First-principles data

| compound | symmetry | case | method | remark | result |
|---|---|---|---|---|---|
| MgVN2 | P2/c | (10-1) surface | r²SCAN | - | surface energy 1.11 J m-2 |
| Si5N6 | P21/m | - | r²SCAN | - | mass per unit volume 2.54 g/cm^3; E_coh 5.74 eV per atom |
| Zn2InGe2N5 | C2221 | temperature: 300, grain: 20 | Boltzmann equation in PET-MAD, on a structure that the potential relaxed and DFT didn't | - | mean phonon thermal conductivity κ_ph at 300 K and 20 nm grain size from the Boltzmann transport equation with a machine-learned interatomic potential 5.64 W/(m·K) |
| CsHgSbTe3 | No. 9 | temperature: 300 | Boltzmann equation in PET-MAD, on a structure that the potential relaxed and DFT didn't | - | proportion of lattice thermal conductivity due to interband phonon tunnelling at 300 K (Boltzmann transport, machine-learned interatomic potential) 26.00 %; 4ph share of the total scattering rate of heat-carrying phonons at 300 K (phonon BTE with an ML potential) 12.0 %; phonon mean free path at 50% cumulative lattice thermal conductivity at 300 K (BTE, machine-learning potential) 10.1 nm; MLIP lattice thermal conductivity in the a direction at 300 K from the phonon BTE 0.41 W/(m·K); lattice thermal conductivity κ_b at 300 K from BTE calculations with an ML potential 0.23 W/(m·K); lattice thermal conductivity along the c axis at 300 K (BTE, MLIP) 0.41 W/(m·K) |
| BaZnOS | P63mc | - | r²SCAN | - | rigidity modulus 26 GPa; E-modulus 69 GPa |
| Mg7CrS8 | No. 139 | temperature: 300 | Boltzmann equation in PET-OMat, on a structure that the potential relaxed and DFT didn't | without scattering by spins | average lattice thermal conductivity at 300 K from the Boltzmann transport equation with a machine-learned potential 6.53 W/(m·K); maximum directional lattice thermal conductivity κ_lat at T = 300 K (BTE with MLIP force constants) 6.59 W/(m·K); smallest eigenvalue of κ_lat (ML potential, phonon BTE, T = 300 K) 6.51 W/(m·K); highest-to-lowest directional ratio of lattice thermal conductivity κ_l at 300 K obtained by solving the BTE with a machine learning potential (MLP) 1.01; direction-averaged LTC in the isotopically pure limit at 300 K (MLP-based phonon BTE) 6.62 W/(m·K); MLIP lattice thermal conductivity in the a direction at 300 K from the phonon BTE 6.51 W/(m·K) |
| BN | No. 216 | - | G₀W₀@r2SCAN, before the exciton | - | one-shot GW bandgap before subtracting the exciton binding energy 6.60 eV |
| Si7P9H3 | P3 | - | r²SCAN | - | ε_∞ 6.79; frequency of the lowest-lying optic mode at the zone centre 67 cm^-1; wavenumber of the highest vibrational mode at the Brillouin zone center with TO–LO splitting 2202 cm^-1; 1/ε_∞ − 1/ε_0 0.0141 |